Computed values

Ti2AlN MAX phase, ε_[1-100] = -2%, uniaxial
functional: PBEsol
lowest optical phonon at the zone centre (negative if imaginary): 105.3 cm⁻¹

Y2Si3 (space group Imm2)
functional: HSE06
theoretical band gap: 0.00 eV

Sc3GaC (space group P63/mmc)
functional: MACE-MPA-0 (machine-learned potential)
formation energy: -0.57 eV per atom

Hg7Se5Te2 (space group R3m)
functional: PBEsol
remark: without LO-TO splitting
highest zone-center phonon: 171 cm⁻¹

In2Ga4AlP7 (space group Imm2), ε_[100] = +1%, uniaxial
functional: r²SCAN
static dielectric constant: 11.6

RbRuO3 (space group R-3m)
functional: HSE06
volume: 15.4 Å³ per atom

ScAlRu2 (space group Fm-3m)
functional: revTPSS
volume: 14.7 Å³ per atom

SrMg2N2 (space group P-3m1), ε_[1-100] = +1.5%, uniaxial
functional: MN12-SX
theoretical smallest direct gap: 3.053 eV

cubic ZnSe
functional: TPSSh
theoretical smallest direct gap: 2.183 eV
measured: band gap = 2.8 eV (cubic)

Pt2NiGa (space group P4/mmm), shear strain of +6.75% between the [001] and [100] directions
functional: HSE12s
remark: doubtful: the cells may be in different spin or electronic states, so their differences needn't come from the stated change
magnetic moment: 0.42 μB per atom

Ti3WPd2 (space group Cmmm), pressure: 1.5 GPa
functional: r²SCAN
lattice constant a: 4.413 Å
lattice constant b: 13.11 Å
lattice constant c: 3.208 Å
density: 9.665 g/cm³
mean distance to the nearest neighbour: 2.688 Å
shortest distance from Pd to its first shell of neighbours: 2.731 Å

Rb3KSe2 (space group P-4m2)
functional: SCAN
electron effective mass: 0.33 electron masses

Li6AsBi (space group P-6m2)
functional: PBEsol
elastic constant C33: 80.39 GPa
elastic constant C44: 16.75 GPa
Poisson's ratio (Hill average): 0.184
longitudinal speed of sound in a polycrystal: 4.115 km/s
transverse speed of sound in a polycrystal: 2.561 km/s
elastic Debye temperature: 319.8 K

CaLiBi (space group I4/mmm)
functional: LDA
density of states within about 0.2 eV of the Fermi level: 0.277 states/eV per atom

Ir3Cu (space group P4/mmm)
functional: PBEsol
elastic constant C13: 229.8 GPa
elastic constant C33: 386.2 GPa
elastic constant C44: 192.2 GPa
Drude plasma energy (mean over directions): 7.022 eV
Drude plasma energy (in the basal plane): 7.344 eV
Drude plasma energy (along c): 6.329 eV

TeSeO6 (space group R-3)
functional: LDA
remark: doubtful
static dielectric constant: 18.2